First-principles data

optB86b-vdW gives strontium manganese palladium oxide (Sr4MnPdO6) (space group C2/m) (remark: doubtful: it includes the strain energy of another functional's geometry) a ΔH_mix relative to Sr2MnO3 (Immm) and Sr2PdO3 (Immm) of -17.98 meV per atom.